First-principles data

zirconium pentatelluride, 2D slab, under an in-plane biaxial strain of +2.4% by r2SCAN meta-GGA -> strain energy per atom 10.82 meV per atom, avg. in-plane σ2D (tension > 0) 1.488 N/m
cubic perovskite CsCdF3 (Pm-3m), +2% biaxial strain in the (111) plane by DFT (PBE) -> strain energy per atom 3.669 meV per atom, average in-plane stress (tensile positive) 1.583 GPa
WMoS2Se2, 2D slab, under an in-plane biaxial strain of -0.8% by DFT (PBEsol) -> strain energy per atom 2.133 meV per atom, avg. in-plane σ2D (tension > 0) -1.319 N/m
tetragonal MnFePdNi5 (P4/mmm), (100) plane strained biaxially by -1.6% by MACE-MPA-0 (machine-learned potential) -> strain energy per atom 5.315 meV per atom, average in-plane stress (tensile positive) -4.586 GPa
monoclinic IrNi3Ge2Si2 (Pm), (100) plane strained biaxially by +1.5% by PET-OMat-S (machine-learned potential) -> strain energy per atom 3.467 meV per atom, average in-plane stress (tensile positive) 2.630 GPa
orthorhombic WMo2Si6 (C222), (010) plane strained biaxially by +1% by r2SCAN meta-GGA -> strain energy per atom 4.112 meV per atom, average in-plane stress (tensile positive) 5.057 GPa
SnGeSi4 (P-1), -1% uniaxial strain along [010] by DFT (PBEsol) -> strain energy per atom 0.932 meV per atom, σ (uniaxial, tension positive) -1.317 GPa
monoclinic Ge5Si7 (Cm), under biaxial strain of +1% in the (001) plane, other dimensions fixed by Tersoff (force field) -> strain energy per atom 2.641 meV per atom, average in-plane stress (tensile positive) 1.972 GPa
cubic double perovskite BYNO, applied [110]–[001] shear of +3.6% by DFT (PBE) -> strain energy per atom 4.210 meV per atom, shearing stress (τ) 2.431 GPa
monoclinic SnSi2O6 (C2), (001) plane strained biaxially by -0.8% by DFT (PBEsol) -> strain energy per atom 0.571 meV per atom, average in-plane stress (tensile positive) -0.475 GPa
Ta4NbC5 (R-3m), -1% uniaxial strain along [0001] by SevenNet-0 (machine-learned potential) -> strain energy per atom 0.873 meV per atom, σ (uniaxial, tension positive) -2.457 GPa
monoclinic In2GaAlP4 (Cm), (001) plane strained biaxially by -2% by DFT (PBEsol) -> strain energy per atom 7.515 meV per atom, average in-plane stress (tensile positive) -2.694 GPa
rhombohedral TiSiC2 (R3m), -2% strain applied along the [0001] axis by DFT (PBE) -> strain energy per atom 4.833 meV per atom, σ (uniaxial, tension positive) -6.420 GPa
zinc-blende InP (F-43m), -1% biaxial strain in the (001) plane by GFN1-xTB (tight binding) -> strain energy per atom 1.304 meV per atom, average in-plane stress (tensile positive) -0.789 GPa
tetragonal Pb2Sn2TeSSe2 (P4/mmm), under biaxial strain of +1.5% in the (100) plane, other dimensions fixed by PET-OMat-S (machine-learned potential) -> strain energy per atom 3.871 meV per atom, average in-plane stress (tensile positive) 1.304 GPa
tetragonal Ga2AlAs2Sb (I-4m2), (001) plane strained biaxially by +0.5% by DFT (PBE) -> strain energy per atom 0.348 meV per atom, average in-plane stress (tensile positive) 0.471 GPa
orthorhombic ZrGeTe4 (Cmc21), -1.2% strain applied along the [001] axis by r²SCAN+D3(BJ) -> strain energy per atom 0.946 meV per atom, σ (uniaxial, tension positive) -0.830 GPa
Ba2ZrTiO6 (P4mm), -2% uniaxial strain along [100] by DFT-LDA -> strain energy per atom 4.568 meV per atom, σ (uniaxial, tension positive) -5.566 GPa
tetragonal InPS4 (I-4), under biaxial strain of +2% in the (001) plane, other dimensions fixed by SevenNet-0 (machine-learned potential) -> strain energy per atom 1.868 meV per atom, average in-plane stress (tensile positive) 0.547 GPa
GeSi4C5 (I-4m2), +1.2% uniaxial strain along [110] by WC (remark: doubtful: it includes the strain energy of another functional's geometry) -> strain energy per atom 1.026 meV per atom
Cu2AuIn2 (P3m1), +1% biaxial strain in the (10-10) plane by PET-OMAD-S (machine-learned potential) -> strain energy per atom 1.567 meV per atom, average in-plane stress (tensile positive) 1.427 GPa
rhombohedral Mg4Zn3O7 (R-3m), (0001) plane strained biaxially by -1.2% by MACE-MPA-0 (machine-learned potential) -> strain energy per atom 3.153 meV per atom, average in-plane stress (tensile positive) -4.321 GPa
phi-AgIn2, (100) plane strained biaxially by +2.4% by DFT (PBEsol) (remark: doubtful) -> strain energy per atom 6.952 meV per atom
rhombohedral MgScGaO4 (R3m), under uniaxial strain of +4.5% in the [0001] direction, other dimensions fixed by DFT-LDA -> strain energy per atom 16.59 meV per atom, σ (uniaxial, tension positive) 10.49 GPa
defect chalcopyrite CdGa2Se4 (I-4), +1.5% biaxial strain in the (001) plane by PET-OMAD-S (machine-learned potential) -> strain energy per atom 1.422 meV per atom, average in-plane stress (tensile positive) 0.587 GPa
tetragonal Pb5STe4 (I4/mmm), (001) plane strained biaxially by +0.75% by DFT (PBE) -> strain energy per atom 1.234 meV per atom, average in-plane stress (tensile positive) 0.781 GPa
hexagonal Ge3Si (P-6m2), +3% strain applied along the [0001] axis by DFT-LDA -> strain energy per atom 9.254 meV per atom, σ (uniaxial, tension positive) 4.447 GPa
hexagonal Ge3Si3N8 (P-6), (0001) plane strained biaxially by -0.75% by PET-OMat-S+D3(BJ) (machine-learned potential) -> strain energy per atom 1.810 meV per atom, average in-plane stress (tensile positive) -3.414 GPa
InGaSe2, 2D slab, under an in-plane biaxial strain of +2.25% by DFT (PBEsol) -> strain energy per atom 7.175 meV per atom, avg. in-plane σ2D (tension > 0) 1.637 N/m
rhombohedral PtAu (R-3m), (0001) plane strained biaxially by +1.6% by EAM (force field) -> strain energy per atom 6.768 meV per atom, average in-plane stress (tensile positive) 3.827 GPa
PbHfO3 (R3m), +1% biaxial strain in the (0001) plane by DFT-LDA -> strain energy per atom 2.417 meV per atom, average in-plane stress (tensile positive) 2.910 GPa
triclinic La4LuSc3O12 (P-1), applied [010]–[100] shear of +3% by PET-MAD-S 1.6+D3(BJ) (machine-learned potential) -> strain energy per atom 3.095 meV per atom, shearing stress (τ) 2.443 GPa